Computed values

Ru4YCa (space group F-43m); DFT (r2SCAN); bare Drude plasma energy: 5.17 eV; lowest volume plasmon energy E_p: 10.11 eV; quasi-static Q_LSPR (−ε_1/ε_2) at 633 nm: 0.73; solar absorptance α_s (opaque): 29 %; VLT (10 nm film): 16 %; absorptive part ε_2 of the interband dielectric function averaged from 800 to 2500 nm: 54